Simulation summary

* ordered Hf0.5Ti0.5O2 (space group C2/m, no. 12), C2/m ordering, 75% unlike pairs: DFT-PBEsol (remark: doubtful: it includes the strain energy of another functional's geometry) ΔE relative to the C2/m ordered structure (25% unlike pairs) -18.16 meV per atom